Relaxed structures from a DFT study of N(CH3)2 adsorbed on Si-terminated NbSi2(10-12) precovered with 5.9 N per nm²

They can include metastable forms and reference structures, such as a clean host or a free molecule. Learned potentials proposed many of the starting structures, and made any amorphous part.

A slab (C2H6N10Nb27Si60), relaxed in rev-vdW-DF2 with the first 45 atoms held:
105
Lattice="14.3393 0 0 -4.658 10.7008 0 0 0 25" pbc="T T F"
Si 10.837 1.617 6
Si 6.56 2.243 6.037
Si -0.275 5.184 6
Si 9.787 5.81 6.037
Si 2.952 8.751 6
Si -1.325 9.377 6.037
Si 13.782 0.504 6.487
Si 2.67 4.071 6.487
Si 5.897 7.638 6.487
Nb 8.364 0.541 6.881
Si 4.105 1.081 6.863
Nb 11.592 4.108 6.881
Si 7.332 4.648 6.863
Nb 0.479 7.674 6.881
Si 10.559 8.215 6.863
Nb 0.284 2.986 7.313
Nb 3.511 6.553 7.313
Nb 6.738 10.12 7.313
Nb 1.702 0.082 7.744
Nb 4.929 3.648 7.744
Nb 8.156 7.215 7.744
Si 9.119 3.031 7.763
Si -1.993 6.598 7.763
Si 1.234 10.165 7.763
Si 12.238 1.901 8.138
Si 1.126 5.468 8.138
Si 4.353 9.035 8.138
Si 6.803 2.023 8.588
Si 2.526 2.649 8.626
Si 10.03 5.59 8.588
Si 5.753 6.216 8.626
Si -1.082 9.157 8.588
Si 8.981 9.783 8.626
Si 9.748 0.911 9.076
Si -1.364 4.478 9.076
Si 1.863 8.045 9.076
Nb 4.331 0.947 9.47
Si 0.071 1.487 9.451
Nb 7.558 4.514 9.47
Si 3.298 5.054 9.451
Nb 10.785 8.081 9.47
Si 6.525 8.621 9.451
Nb 10.589 3.393 9.901
Nb -0.523 6.96 9.901
Nb 2.704 10.526 9.901
Nb 11.983 0.474 10.292
Si 5.087 3.469 10.324
Nb 0.884 4.033 10.311
Si 8.334 7.005 10.306
Nb 4.089 7.627 10.329
Si -2.738 10.602 10.318
Si 8.227 2.281 10.717
Si 11.433 5.841 10.713
Si 0.357 9.382 10.671
Si 9.261 9.628 11.15
Si 2.808 2.446 11.202
Si 5.97 6.022 11.22
Si 1.675 6.608 11.171
Si 4.922 10.141 11.215
Si 12.814 2.991 11.273
Si 5.822 1.405 11.546
Si -2.181 8.417 11.638
Si 8.993 4.898 11.65
Nb 0.412 1.339 12.003
Nb 6.85 8.472 12.007
Nb 3.479 4.966 12.057
Si -0.779 5.417 12.07
Si 10.365 2.002 12.187
Si 2.466 9.148 12.174
Nb 6.6 3.792 12.476
Nb 9.729 7.4 12.454
Nb 3.378 0.193 12.678
Si 11.824 0.223 12.875
Nb 7.93 0.917 12.939
Si 4.088 7.504 12.919
Nb 0 8.087 12.894
Si 1.177 4.129 12.951
Nb 11.213 4.41 12.96
Si 4.219 2.893 13.304
N 1.627 0.14 13.397
N 8.035 7.453 13.46
Si -2.237 6.83 13.589
Si 9.884 9.926 13.691
N 13.295 0.66 13.767
Si 13.244 2.464 13.8
N 0.556 2.801 13.799
Si 1.685 6.304 13.795
Si 6.644 6.497 13.844
N 5.509 8.048 13.782
Si 5.227 9.873 13.806
Si 8.963 3.716 13.869
N 3.406 6.275 13.867
N 0.016 9.731 13.932
N 7.571 2.712 13.973
Si 5.625 0.448 14.207
N 4.251 1.525 14.293
N 12.236 3.354 14.97
H 10.81 1.784 15.212
H -0.64 4.89 15.235
C 11.352 2.522 15.819
C -1.348 4.301 15.832
H 10.619 3.168 16.325
H -2.062 4.988 16.311
H 11.946 1.985 16.58
H -0.785 3.754 16.609

A slab (C2H6N10Nb27Si60), relaxed in rev-vdW-DF2 with the first 45 atoms held:
105
Lattice="14.3393 0 0 -4.658 10.7008 0 0 0 25" pbc="T T F"
Si 10.837 1.617 6
Si 6.56 2.243 6.037
Si -0.275 5.184 6
Si 9.787 5.81 6.037
Si 2.952 8.751 6
Si -1.325 9.377 6.037
Si 13.782 0.504 6.487
Si 2.67 4.071 6.487
Si 5.897 7.638 6.487
Nb 8.364 0.541 6.881
Si 4.105 1.081 6.863
Nb 11.592 4.108 6.881
Si 7.332 4.648 6.863
Nb 0.479 7.674 6.881
Si 10.559 8.215 6.863
Nb 0.284 2.986 7.313
Nb 3.511 6.553 7.313
Nb 6.738 10.12 7.313
Nb 1.702 0.082 7.744
Nb 4.929 3.648 7.744
Nb 8.156 7.215 7.744
Si 9.119 3.031 7.763
Si -1.993 6.598 7.763
Si 1.234 10.165 7.763
Si 12.238 1.901 8.138
Si 1.126 5.468 8.138
Si 4.353 9.035 8.138
Si 6.803 2.023 8.588
Si 2.526 2.649 8.626
Si 10.03 5.59 8.588
Si 5.753 6.216 8.626
Si -1.082 9.157 8.588
Si 8.981 9.783 8.626
Si 9.748 0.911 9.076
Si -1.364 4.478 9.076
Si 1.863 8.045 9.076
Nb 4.331 0.947 9.47
Si 0.071 1.487 9.451
Nb 7.558 4.514 9.47
Si 3.298 5.054 9.451
Nb 10.785 8.081 9.47
Si 6.525 8.621 9.451
Nb 10.589 3.393 9.901
Nb -0.523 6.96 9.901
Nb 2.704 10.526 9.901
Nb 11.977 0.496 10.289
Si 5.128 3.466 10.332
Nb 0.859 4.029 10.283
Si 8.335 7.045 10.323
Si -2.779 10.569 10.309
Nb 4.132 7.618 10.359
Si 8.239 2.244 10.678
Si 11.458 5.844 10.72
Si 0.33 9.391 10.712
Si 2.776 2.483 11.144
Si 12.795 2.995 11.199
Si 6.013 6.013 11.249
Si 1.703 6.557 11.212
Si 9.186 9.569 11.184
Si 4.915 10.181 11.174
Si 9.065 4.958 11.531
Si 5.721 1.254 11.662
Si -2.126 8.441 11.672
Nb 0.332 1.303 12.001
Nb 3.573 4.907 12.042
Nb 6.76 8.543 12.03
Si 10.335 2.007 12.149
Si -0.765 5.504 12.134
Si 2.463 9.034 12.152
Nb 3.23 0.278 12.492
Nb 9.857 7.353 12.498
Nb 6.565 3.738 12.695
Si 11.885 0.28 12.845
Nb 7.899 0.897 12.914
Si 0.657 3.729 12.882
Nb 11.153 4.457 12.925
Nb 0.111 7.899 12.873
Si 4.311 7.598 13.029
Si 7.549 6.418 13.222
N 4.808 3.663 13.412
N 1.526 0.25 13.454
Si 0.84 10.263 13.622
Si 3.349 2.781 13.67
Si 9.791 9.977 13.745
Si 5.219 10.105 13.727
N 13.291 0.812 13.772
Si 13.039 2.657 13.787
N 2.122 4.181 13.751
N 3.652 6.271 13.813
N 7.899 2.626 13.887
Si 1.96 6.052 13.911
Si -2.017 7.085 13.92
N 5.519 8.416 13.918
N 10.818 6.277 13.997
Si 8.856 4.019 14.185
N 7.47 5.099 14.27
N 6.572 0.222 14.906
H 5.629 2.116 15.151
H 2.838 9.017 15.179
C 6.071 1.319 15.757
C 2.507 9.879 15.774
H 6.908 1.754 16.323
H 3.375 10.297 16.306
H 5.316 0.935 16.466
H 1.767 9.527 16.515

A slab (C2H6N10Nb27Si60), relaxed in rev-vdW-DF2 with the first 45 atoms held:
105
Lattice="14.3393 0 0 -4.658 10.7008 0 0 0 25" pbc="T T F"
Si 10.837 1.617 6
Si 6.56 2.243 6.037
Si -0.275 5.184 6
Si 9.787 5.81 6.037
Si 2.952 8.751 6
Si -1.325 9.377 6.037
Si 13.782 0.504 6.487
Si 2.67 4.071 6.487
Si 5.897 7.638 6.487
Nb 8.364 0.541 6.881
Si 4.105 1.081 6.863
Nb 11.592 4.108 6.881
Si 7.332 4.648 6.863
Nb 0.479 7.674 6.881
Si 10.559 8.215 6.863
Nb 0.284 2.986 7.313
Nb 3.511 6.553 7.313
Nb 6.738 10.12 7.313
Nb 1.702 0.082 7.744
Nb 4.929 3.648 7.744
Nb 8.156 7.215 7.744
Si 9.119 3.031 7.763
Si -1.993 6.598 7.763
Si 1.234 10.165 7.763
Si 12.238 1.901 8.138
Si 1.126 5.468 8.138
Si 4.353 9.035 8.138
Si 6.803 2.023 8.588
Si 2.526 2.649 8.626
Si 10.03 5.59 8.588
Si 5.753 6.216 8.626
Si -1.082 9.157 8.588
Si 8.981 9.783 8.626
Si 9.748 0.911 9.076
Si -1.364 4.478 9.076
Si 1.863 8.045 9.076
Nb 4.331 0.947 9.47
Si 0.071 1.487 9.451
Nb 7.558 4.514 9.47
Si 3.298 5.054 9.451
Nb 10.785 8.081 9.47
Si 6.525 8.621 9.451
Nb 10.589 3.393 9.901
Nb -0.523 6.96 9.901
Nb 2.704 10.526 9.901
Nb 11.977 0.465 10.284
Si 5.103 3.473 10.32
Si 8.337 7.002 10.308
Nb 4.098 7.627 10.286
Si -2.755 10.6 10.331
Nb 0.909 4.048 10.355
Si 8.229 2.285 10.708
Si 11.434 5.837 10.722
Si 0.352 9.376 10.666
Si 12.808 3.003 11.223
Si 5.961 6.014 11.171
Si 1.701 6.617 11.171
Si 9.232 9.612 11.152
Si 4.921 10.13 11.198
Si 2.778 2.44 11.268
Si 5.834 1.377 11.564
Si 8.993 4.873 11.685
Si -2.188 8.399 11.664
Nb 0.343 1.337 12.049
Nb 3.528 4.973 12.044
Nb 6.796 8.433 12.004
Si 10.368 1.95 12.13
Si -0.739 5.426 12.123
Si 2.486 9.167 12.165
Nb 6.609 3.816 12.466
Nb 9.7 7.4 12.483
Nb 3.328 0.171 12.704
Si 11.776 0.164 12.887
Nb 7.935 0.94 12.91
Nb 11.233 4.37 12.912
Si 3.97 7.418 12.858
Nb 0.009 8.084 12.877
Si 1.08 4.025 13.034
Si 4.353 2.825 13.211
N 1.587 0.095 13.42
N 7.985 7.374 13.45
Si -2.238 6.755 13.602
Si 6.569 6.401 13.731
Si 9.818 9.904 13.684
N 13.24 0.606 13.761
N 0.43 2.689 13.809
Si 1.939 6.534 13.755
N 5.406 7.927 13.76
Si 5.163 9.779 13.792
Si 13.079 2.479 13.939
Si 9.025 3.529 13.872
N 2.292 4.85 13.905
N 0.037 9.715 13.894
N 7.55 2.636 13.999
N 4.258 1.514 14.251
Si 5.584 0.401 14.431
H 1.871 8.899 15.887
N 6.177 0.266 16.044
H 5.934 2.323 16.412
C 2.157 9.752 16.519
H 3.263 9.834 16.516
C 6.457 1.453 16.832
H 7.54 1.682 16.864
H 1.835 9.536 17.552
H 6.105 1.305 17.868

A slab (C2H6N10Nb27Si60), relaxed in rev-vdW-DF2 with the first 45 atoms held:
105
Lattice="14.3393 0 0 -4.658 10.7008 0 0 0 25" pbc="T T F"
Si 10.837 1.617 6
Si 6.56 2.243 6.037
Si -0.275 5.184 6
Si 9.787 5.81 6.037
Si 2.952 8.751 6
Si -1.325 9.377 6.037
Si 13.782 0.504 6.487
Si 2.67 4.071 6.487
Si 5.897 7.638 6.487
Nb 8.364 0.541 6.881
Si 4.105 1.081 6.863
Nb 11.592 4.108 6.881
Si 7.332 4.648 6.863
Nb 0.479 7.674 6.881
Si 10.559 8.215 6.863
Nb 0.284 2.986 7.313
Nb 3.511 6.553 7.313
Nb 6.738 10.12 7.313
Nb 1.702 0.082 7.744
Nb 4.929 3.648 7.744
Nb 8.156 7.215 7.744
Si 9.119 3.031 7.763
Si -1.993 6.598 7.763
Si 1.234 10.165 7.763
Si 12.238 1.901 8.138
Si 1.126 5.468 8.138
Si 4.353 9.035 8.138
Si 6.803 2.023 8.588
Si 2.526 2.649 8.626
Si 10.03 5.59 8.588
Si 5.753 6.216 8.626
Si -1.082 9.157 8.588
Si 8.981 9.783 8.626
Si 9.748 0.911 9.076
Si -1.364 4.478 9.076
Si 1.863 8.045 9.076
Nb 4.331 0.947 9.47
Si 0.071 1.487 9.451
Nb 7.558 4.514 9.47
Si 3.298 5.054 9.451
Nb 10.785 8.081 9.47
Si 6.525 8.621 9.451
Nb 10.589 3.393 9.901
Nb -0.523 6.96 9.901
Nb 2.704 10.526 9.901
Nb 11.966 0.489 10.288
Si 5.127 3.464 10.301
Nb 0.898 4.045 10.338
Si 8.304 7.021 10.334
Nb 4.114 7.621 10.34
Si -2.766 10.607 10.325
Si 8.248 2.252 10.659
Si 0.345 9.378 10.684
Si 11.451 5.831 10.754
Si 12.804 3.01 11.228
Si 6.056 6.024 11.155
Si 1.712 6.614 11.249
Si 9.167 9.586 11.152
Si 4.902 10.162 11.188
Si 2.813 2.491 11.289
Si 5.809 1.34 11.506
Si 9.103 4.953 11.609
Si -2.139 8.46 11.587
Nb 3.657 4.995 11.974
Nb 0.327 1.329 12.054
Si 10.394 1.989 12.141
Si -0.746 5.478 12.143
Nb 6.677 8.452 12.076
Si 2.505 9.106 12.142
Nb 9.803 7.418 12.419
Nb 6.608 3.811 12.473
Nb 3.23 0.211 12.669
Si 11.754 0.141 12.861
Nb 7.862 1.017 12.927
Si 1.019 3.928 12.924
Nb 0.018 8.138 12.938
Nb 11.288 4.393 13.015
Si 4.08 7.463 12.98
Si 7.679 6.195 13.259
N 1.506 0.036 13.416
N 5.019 4.237 13.527
N 13.208 0.585 13.745
Si -2.231 6.834 13.653
Si 9.726 9.829 13.66
N 0.379 2.679 13.847
Si 3.707 3.22 13.815
Si 2.092 6.355 13.835
Si 5.042 9.965 13.757
Si 13.029 2.426 13.902
N 7.815 2.764 13.874
N 2.406 4.509 13.864
N 5.343 8.243 13.852
N -0.054 9.825 13.91
Si 8.853 4.141 13.987
Si 5.448 0.632 14.185
N 3.995 1.622 14.259
N -2.417 5.647 15.035
H -0.388 5.013 15.086
H 10 6.426 15.501
C -1.216 5.217 15.774
C 10.872 5.998 16.013
H -1.437 4.297 16.34
H -0.897 6.004 16.48
H 10.557 5.095 16.56
H 11.258 6.738 16.736

A slab (C2H6N10Nb27Si60), relaxed in rev-vdW-DF2 with the first 45 atoms held:
105
Lattice="14.3393 0 0 -4.658 10.7008 0 0 0 25" pbc="T T F"
Si 10.837 1.617 6
Si 6.56 2.243 6.037
Si -0.275 5.184 6
Si 9.787 5.81 6.037
Si 2.952 8.751 6
Si -1.325 9.377 6.037
Si 13.782 0.504 6.487
Si 2.67 4.071 6.487
Si 5.897 7.638 6.487
Nb 8.364 0.541 6.881
Si 4.105 1.081 6.863
Nb 11.592 4.108 6.881
Si 7.332 4.648 6.863
Nb 0.479 7.674 6.881
Si 10.559 8.215 6.863
Nb 0.284 2.986 7.313
Nb 3.511 6.553 7.313
Nb 6.738 10.12 7.313
Nb 1.702 0.082 7.744
Nb 4.929 3.648 7.744
Nb 8.156 7.215 7.744
Si 9.119 3.031 7.763
Si -1.993 6.598 7.763
Si 1.234 10.165 7.763
Si 12.238 1.901 8.138
Si 1.126 5.468 8.138
Si 4.353 9.035 8.138
Si 6.803 2.023 8.588
Si 2.526 2.649 8.626
Si 10.03 5.59 8.588
Si 5.753 6.216 8.626
Si -1.082 9.157 8.588
Si 8.981 9.783 8.626
Si 9.748 0.911 9.076
Si -1.364 4.478 9.076
Si 1.863 8.045 9.076
Nb 4.331 0.947 9.47
Si 0.071 1.487 9.451
Nb 7.558 4.514 9.47
Si 3.298 5.054 9.451
Nb 10.785 8.081 9.47
Si 6.525 8.621 9.451
Nb 10.589 3.393 9.901
Nb -0.523 6.96 9.901
Nb 2.704 10.526 9.901
Nb 11.978 0.467 10.293
Si 5.099 3.476 10.314
Si 8.333 7.004 10.304
Nb 4.098 7.624 10.29
Si -2.749 10.595 10.322
Nb 0.896 4.051 10.363
Si 8.23 2.28 10.721
Si 11.435 5.84 10.723
Si 0.351 9.379 10.674
Si 9.239 9.607 11.148
Si 2.784 2.44 11.248
Si 5.961 6.009 11.174
Si 1.697 6.617 11.177
Si 4.917 10.13 11.198
Si 12.81 2.996 11.274
Si 5.827 1.39 11.544
Si 8.994 4.889 11.646
Si -2.192 8.401 11.658
Nb 0.379 1.307 12.009
Nb 3.532 4.974 12.039
Nb 6.8 8.433 12.006
Si -0.758 5.446 12.133
Si 2.496 9.15 12.142
Si 10.364 1.991 12.186
Nb 6.594 3.81 12.472
Nb 9.695 7.396 12.472
Nb 3.345 0.172 12.689
Si 11.761 0.168 12.875
Nb 7.928 0.915 12.937
Si 3.972 7.407 12.866
Nb 0.005 8.077 12.884
Si 1.094 4.035 13.026
Nb 11.202 4.404 12.965
Si 4.319 2.823 13.223
N 1.595 0.098 13.409
N 7.975 7.391 13.451
Si -2.256 6.826 13.607
Si 6.57 6.403 13.729
Si 9.844 9.887 13.681
N 13.235 0.591 13.764
Si 13.151 2.394 13.802
N 0.462 2.704 13.823
Si 1.945 6.552 13.773
N 5.404 7.932 13.764
Si 5.151 9.776 13.783
Si 8.938 3.729 13.868
N 2.285 4.866 13.916
N 0.007 9.716 13.926
N 7.567 2.704 13.986
Si 5.622 0.429 14.2
N 4.241 1.51 14.28
N 12.187 3.315 14.984
H 10.725 1.777 15.22
H -0.65 4.811 15.258
C 11.278 2.506 15.829
C -1.37 4.233 15.851
H 10.555 3.168 16.329
H -2.065 4.934 16.337
H 11.856 1.958 16.595
H -0.818 3.668 16.621

A slab (N9Nb27Si60), relaxed in rev-vdW-DF2 with the first 45 atoms held:
96
Lattice="14.3393 0 0 -4.658 10.7008 0 0 0 25" pbc="T T F"
Si 10.837 1.617 6
Si 6.56 2.243 6.037
Si -0.275 5.184 6
Si 9.787 5.81 6.037
Si 2.952 8.751 6
Si -1.325 9.377 6.037
Si 13.782 0.504 6.487
Si 2.67 4.071 6.487
Si 5.897 7.638 6.487
Nb 8.364 0.541 6.881
Si 4.105 1.081 6.863
Nb 11.592 4.108 6.881
Si 7.332 4.648 6.863
Nb 0.479 7.674 6.881
Si 10.559 8.215 6.863
Nb 0.284 2.986 7.313
Nb 3.511 6.553 7.313
Nb 6.738 10.12 7.313
Nb 1.702 0.082 7.744
Nb 4.929 3.648 7.744
Nb 8.156 7.215 7.744
Si 9.119 3.031 7.763
Si -1.993 6.598 7.763
Si 1.234 10.165 7.763
Si 12.238 1.901 8.138
Si 1.126 5.468 8.138
Si 4.353 9.035 8.138
Si 6.803 2.023 8.588
Si 2.526 2.649 8.626
Si 10.03 5.59 8.588
Si 5.753 6.216 8.626
Si -1.082 9.157 8.588
Si 8.981 9.783 8.626
Si 9.748 0.911 9.076
Si -1.364 4.478 9.076
Si 1.863 8.045 9.076
Nb 4.331 0.947 9.47
Si 0.071 1.487 9.451
Nb 7.558 4.514 9.47
Si 3.298 5.054 9.451
Nb 10.785 8.081 9.47
Si 6.525 8.621 9.451
Nb 10.589 3.393 9.901
Nb -0.523 6.96 9.901
Nb 2.704 10.526 9.901
Nb 11.983 0.491 10.289
Si 5.13 3.465 10.332
Nb 0.863 4.034 10.286
Si 8.33 7.044 10.325
Si -2.777 10.571 10.308
Nb 4.132 7.618 10.357
Si 8.235 2.247 10.673
Si 11.457 5.846 10.719
Si 0.323 9.403 10.722
Si 2.776 2.479 11.153
Si 12.802 3 11.203
Si 1.698 6.571 11.219
Si 9.187 9.568 11.182
Si 4.926 10.187 11.177
Si 6.008 6.009 11.256
Si 9.066 4.955 11.537
Si 5.698 1.258 11.662
Si -2.114 8.439 11.678
Nb 0.339 1.302 12.002
Nb 3.571 4.903 12.047
Nb 6.753 8.541 12.038
Si 10.383 2.008 12.138
Si -0.749 5.516 12.136
Si 2.491 9.011 12.129
Nb 3.244 0.267 12.48
Nb 9.852 7.356 12.495
Nb 6.554 3.739 12.692
Si 11.863 0.269 12.868
Nb 7.892 0.949 12.879
Si 0.667 3.73 12.888
Nb 11.159 4.47 12.93
Nb 0.129 7.933 12.909
Si 4.309 7.602 13.039
Si 7.551 6.411 13.227
N 1.534 0.245 13.45
N 4.815 3.663 13.424
Si 0.987 10.323 13.61
Si 3.366 2.773 13.688
Si 9.8 9.976 13.744
N 13.293 0.801 13.764
Si 13.045 2.645 13.782
N 2.131 4.177 13.762
N 3.666 6.256 13.804
Si 5.17 10.113 13.773
N 7.882 2.583 13.926
Si 1.976 6.049 13.94
Si -2.025 7.081 13.899
N 5.512 8.428 13.916
N 10.809 6.274 14.002
Si 8.849 3.992 14.189
N 7.475 5.081 14.26
